Simulation summary

Calculations on CaMg2Hf9N3 (P-3m1) with r²SCAN yield an enthalpy of formation of -0.60 eV/atom.

Calculations on HfZr2N (Cmmm) with r²SCAN yield an enthalpy of formation of -1.06 eV/atom.

Calculations on Zr2Hf2S7Se (Cm) with r²SCAN yield an enthalpy of formation of -1.78 eV/atom.

Calculations on Ni5BiIn9 (P31m) with BEEF-vdW (remark: doubtful: it includes the strain energy of another functional's geometry) yield an enthalpy of formation of 0.06 eV/atom.

Calculations on V3S2Te4 (P3m1) with rev-vdW-DF2 yield an enthalpy of formation of -0.47 eV/atom.

Calculations on RuPtNi2Ge2 (P4mm) with PBEsol yield an enthalpy of formation of -0.29 eV/atom.

With PBEsol, we obtain for Pb2CPNIBr (Pm) an enthalpy of formation of -0.24 eV/atom.

Calculations on W2MoTe6 (P-6m2) with optPBE-vdW yield an enthalpy of formation of -0.10 eV/atom.